DFT results

AgAuZn2 (P4/mmm) by r²SCAN => distance between the nearest silver and zinc atoms 2.73 Å, distance between the nearest gold and zinc atoms 2.73 Å